| Crystal | Symmetry | Case | Functional | Result |
|---|---|---|---|---|
| CuAg2AsO4 | P1, No. 1 | fluorine replacing oxygen (F(O)), on the 1a site, fractional coordinates 0.09, 0.26, 0.26 | r2SCAN with HSE06 band edges | charge-state transition level (+/-) referenced to the VBM 0.86 eV; charge-state transition level (+/-) under the CBM 0.24 eV |
| GeSe0.75S1.25 | Fdd2, No. 43 | random substitutional alloy | HSE06 | computed Eg 2.95 eV |